{"compound": "Cu1 Ga1 O4 Si1", "space_group": "No. 24", "method": "PBEsol", "calculated maximum gap around the Fermi energy [eV]": 0.463, "calculated electronic gap between occupied and empty levels [eV]": 0.463}